DFT results

The neutral H interstitial in AlCu7 (Fm-3m, #225) (32-atom cell) was studied in MS-PBEl, where its average DOS within approximately ±0.4 eV of the Fermi level equals 0.284 states/eV per atom.